Calculated properties

formula, system, functional, remark, ²⁷Al isotropic hyperfine coupling constant [MHz], ²⁷Al dipolar hyperfine coupling b (A_∥ = a_iso + 2b) [MHz]
wurtzite aluminum nitride, "calcium substituting for aluminum complexed with scandium substituting for aluminum, charge +1, spin 1, about Cs symmetry, nucleus: Al with 4 N at 1.86 to 1.90 Å, 1.9 Å from the atom with the most spin, mean of 2 alike", r2SCAN on HSE06 geometries, the isotropic part lacks core polarization, -11.7, 0.30
α-alumina, "interstitial gold, charge 0, spin 1/2, about C1 symmetry, nucleus: Al with 5 O at 1.77 to 2.10 Å, 2.41 Å from the atom with the most spin", r2SCAN on HSE06 geometries, this charge is never the stable one; the isotropic part lacks core polarization, 83.3, 5.34